First-principles data

W6ZnSiSe6 (space group P-6, No. 174), uniaxial strain ε = +1.5% along [0001] by LDA → calculated band gap Eg 0.00 eV